With r2SCAN meta-GGA, we obtain for tetragonal In4NP2Sb (P-4m2) (+4.5% shear strain between [001] and [100]) a mean nearest-neighbour (NN) spacing of 2.471 angstrom, a minimum first-shell coordination distance d_min of In of 2.292 angstrom and a distance from In to its farthest first-shell neighbor of 2.784 angstrom.
With DFT (PBEsol), we obtain for orthorhombic TiWO5 (Amm2) (+2.25% shear strain between [100] and [010]) a mean nearest-neighbour (NN) spacing of 1.884 angstrom, a minimum first-shell coordination distance d_min of W of 1.815 angstrom and a distance from W to its farthest first-shell neighbor of 2.001 angstrom.
With DFT (PBEsol), we obtain for an isolated sheet of SnW2S3Se3 a mean nearest-neighbour (NN) spacing of 2.480 angstrom, a thickness excluding van der Waals radii of 3.205 angstrom, a lattice parameter along the a axis of 5.947 angstrom and a mean Sn-site bond distance (CN = 6) of 2.728 angstrom.
Calculations on trigonal RuRhAl (P3m1) (on the lattice of CoRhAl) with DFT (PBEsol) yield a mean nearest-neighbour (NN) spacing of 2.498 angstrom and a mean Ru-site bond distance (CN = 12) of 2.623 angstrom.
Calculations on orthorhombic Ba3Ti2SnO9 (Cmmm) (+2% biaxial strain in the (001) plane, other dimensions held) with DFT (PBE) yield a mean nearest-neighbour (NN) spacing of 2.203 angstrom, a minimum first-shell coordination distance d_min of O of 2.018 angstrom and a distance from O to its farthest first-shell neighbor of 2.153 angstrom.
Calculations on tetragonal Rb2NaBiCl6 (P4/mmm) (on the lattice of Rb2AgBiCl6) with DFT (PBE) yield a mean nearest-neighbour (NN) spacing of 2.837 angstrom and a mean Na-site bond distance (CN = 6) of 2.824 angstrom.
With DFT (PBE), we obtain for orthorhombic GeHf2O6 (C222) (+1.5% biaxial strain in the (100) plane, other dimensions held) a mean nearest-neighbour (NN) spacing of 1.852 angstrom, a minimum first-shell coordination distance d_min of Ge of 1.770 angstrom and a distance from Ge to its farthest first-shell neighbor of 1.770 angstrom.
Calculations on trigonal HfSnSe2Te2 (P3m1) (on the lattice of HfPtSe2Te2) with r2SCAN+rVV10 yield a mean nearest-neighbour (NN) spacing of 2.745 angstrom and a mean Sn-site bond distance (CN = 6) of 2.789 angstrom.
Calculations on tetragonal Ni6GeSi (P4/mmm) (+2% biaxial strain in the (001) plane, other dimensions held) with DFT (PBEsol) yield a mean nearest-neighbour (NN) spacing of 2.477 angstrom, a minimum first-shell coordination distance d_min of Si of 2.462 angstrom and a distance from Si to its farthest first-shell neighbor of 2.520 angstrom.
With DFT (PBE), we obtain for tetragonal TaNbCo6 (P4/mmm) (+1.5% shear strain between [110] and [001]) a mean nearest-neighbour (NN) spacing of 2.553 angstrom, a minimum first-shell coordination distance d_min of Co of 2.552 angstrom and a distance from Co to its farthest first-shell neighbor of 2.583 angstrom.
With DFT (PBE), we obtain for an isolated sheet of MoSe2 (+2.4% uniaxial strain in its plane, at right angles to a shortest lattice vector, other dimensions held) a mean nearest-neighbour (NN) spacing of 2.546 angstrom, a thickness excluding van der Waals radii of 3.312 angstrom, a minimum first-shell coordination distance d_min of Se of 2.546 angstrom and a distance from Se to its farthest first-shell neighbor of 2.562 angstrom.
With DFT (PBEsol), we obtain for siderite (FeCO3) (R-3c) (+1.6% biaxial strain in the (0001) plane, other dimensions held) a mean nearest-neighbour (NN) spacing of 1.465 angstrom, a minimum first-shell coordination distance d_min of Fe of 2.141 angstrom and a distance from Fe to its farthest first-shell neighbor of 2.141 angstrom.
Calculations on rhombohedral Sn2ZrNbO6 (R3m) (on the lattice of Sn2ZrTiO6) with DFT (PBEsol) yield a mean nearest-neighbour (NN) spacing of 2.060 angstrom and a mean Nb-site bond distance (CN = 6) of 2.001 angstrom.
With DFT (PBEsol), we obtain for trigonal PbSiGe2 (P3m1) (-3% biaxial strain in the (11-20) plane, other dimensions held) a mean nearest-neighbour (NN) spacing of 2.449 angstrom, a minimum first-shell coordination distance d_min of Pb of 2.567 angstrom and a distance from Pb to its farthest first-shell neighbor of 2.657 angstrom.
With DFT (PBE), we obtain for Sr2Cl2BrI (R3m) (+3.6% biaxial strain in the (0001) plane, other dimensions held) a mean nearest-neighbour (NN) spacing of 3.125 angstrom, a minimum first-shell coordination distance d_min of Cl of 3.013 angstrom and a distance from Cl to its farthest first-shell neighbor of 3.015 angstrom.
Calculations on rhombohedral InAlO3 (R3c) (on the lattice of GaAlO3) with DFT (PBEsol) yield a mean nearest-neighbour (NN) spacing of 1.862 angstrom and a mean In-site bond distance (CN = 6) of 2.144 angstrom.